Computed values

cubic F$_3$KPd in Pm-3m, no. 221 | r²SCAN linear response, mean field | molecular-field Néel point from a linear-response calculation 1102 K
cubic CaCoH$_3$ in Pm-3m, no. 221, transition: Néel | r²SCAN linear response, mean field | molecular-field Néel point from a linear-response calculation 729 K
Rb2NiPdF6 in P4/mmm | r²SCAN linear response, mean field | molecular-field Néel point from a linear-response calculation 718 K
cubic Cl$_3$NiTl in Pm-3m, no. 221, transition: Néel | r²SCAN linear response, mean field | molecular-field Néel point from a linear-response calculation 632 K
tetragonal CoF$_6$K$_2$Pd in P4/mmm, no. 123 | r²SCAN linear response, mean field | molecular-field Néel point from a linear-response calculation 863 K
tetragonal F$_6$K$_2$NiZn in P4/mmm, no. 123 | r²SCAN linear response, mean field | molecular-field Néel point from a linear-response calculation 155 K
tetragonal CuMnS$_4$W in P-42c, no. 112, transition: Néel | r²SCAN linear response, mean field | molecular-field Néel point from a linear-response calculation 489 K
NiO in P63/mmc, transition: Néel | r²SCAN linear response, mean field | molecular-field Néel point from a linear-response calculation 574 K